{"compound": "TiB2", "space_group": "P6/mmm", "system": "Be diffusion via vacancies, on Ti's site, paired with a vacancy of Ti", "method": "DFT-r2SCAN", "Bader charge on Be in the most stable configuration [e]": 1.66, "m_Be, lowest-energy state [μ_B]": 0, "ΔV_rel (ground state) [Å³]": -2.0, "nearest beryllium-boron separation in the lowest-energy state [Å]": 1.92}
{"compound": "MoN", "space_group": "Pnma", "system": "Mo-site Be", "method": "DFT-r2SCAN", "partial charge on beryllium from Bader analysis [e]": 1.73, "magnetic moment on the Be atom [μ_B]": 0, "relaxation volume [Å³]": -3.9, "minimum Be-N distance [Å]": 1.73}
{"compound": "NbC", "space_group": "Fm-3m", "system": "Nb-site Be", "method": "DFT-r2SCAN", "partial charge on beryllium from Bader analysis [e]": 1.71, "magnetic moment on the Be atom [μ_B]": 0, "relaxation volume [Å³]": -2.7, "minimum Be-C distance [Å]": 1.88}
{"compound": "GaN", "system": "Ga-site Be next to N-site P, charge +1, atom: Be with 3 N at 1.68 to 1.73 Å and 1 P at 2.14 Å, part of the defect", "method": "DFT-r2SCAN", "QTAIM atomic charge of Be in the ground state [e]": 1.68}
{"compound": "Ta4N3", "space_group": "I4/mmm", "system": "interstitial Be, vacancy-ordered rock-salt structure", "method": "DFT-r2SCAN", "partial charge on beryllium from Bader analysis [e]": 0.55, "magnetic moment on the Be atom [μ_B]": 0, "relaxation volume [Å³]": 6.3, "minimum Be-Ta distance [Å]": 2.19}
{"compound": "wurtzite BeO", "space_group": "P6_3mc", "system": "Be-site Li next to a vacancy on the O sublattice, charge +1, atom: Be with 3 O at 1.54 to 1.55 Å, 2.1 Å from the defect", "method": "DFT-r2SCAN", "QTAIM atomic charge of Be in the ground state [e]": 1.70, "Bader charge difference Δq of Be (defective minus pristine crystal) [e]": -0.02}
{"compound": "β-Ga2O3", "space_group": "C2/m", "system": "Be on Ga's site next to S on O's site, charge +3, on the O site with 4 Ga at 1.87 to 2.07 Å and the Ga site with 6 O at 1.94 to 2.07 Å, atom: Be with 3 O at 1.58 to 1.65 Å and 1 S at 2.12 Å, part of the defect", "method": "DFT-r2SCAN", "QTAIM atomic charge of Be in the ground state [e]": 1.72}